Task: estimate the HISS result for interstitial tantalum in monoclinic HfO$_{2}$ (total magnetic moment 1 μB for q = +2 and 0 μB for q = +1) (remark: such values missed their lab check).
Answer: E$_{em}$ for electron capture at q = +2 (vertical, if radiative) 0.92 eV and Franck-Condon photoionization energy for electron release from charge +1 2.50 eV